Si(100)-(2×1), with one H on each dimer atom, band of the Si-H stretch of SiH bonded to three Si (6 modes per cell) at the reacting site before the step Si-H* + Ru(EtCp)(dmpd) → Si-Ru(EtCp)* + Hdmpd (dmpd = 2,4-dimethylpentadienyl), 1.2 nm² cell | GGA-PBEsol (remark: not checked against measurements; rough, from few k-points) | infrared intensity per cell, sum of the two in-plane polarizations 110 km/mol
monoclinic ZrO2 in P2_1/c, No. 14, F–Nb complex (F_O–Nb_Zr), charge +1, spin 1/2, on the O site with 3 Zr at a mean 2.09 Å, about C1 symmetry, nucleus: Zr with 7 O at 2.05 to 2.29 Å, 3.37 Å from the atom with the most spin | HSE (remark: hardly checked against measurements for such a metal; the isotropic part is numerically unsure by about 3 MHz; the isotropic part lacks core polarization) | ⁹¹Zr isotropic hyperfine coupling constant -6.97 MHz